Calculated properties

| compound | symmetry | case | experimental value | functional | remark | net magnetic moment μ [μB/atom] |
|---|---|---|---|---|---|---|
| Fe3GaC | Pm-3m | spins ferromagnetic | - | DFT-LDA | - | 0.6 |
| cubic spinel CuRh$_{2}$O$_{4}$ | - | at 3 GPa | - | GGA-PBEsol | - | 0.1 |
| orthorhombic Cr$_{2}$FeF$_{9}$ | Cmcm | - | - | r²SCAN | - | 0.0 |
| cubic Fe | Fm$\bar{3}$m | - | Fe (Im-3m): saturation moment per atom 2.2 μB (bulk) | WC | doubtful | 0.6 |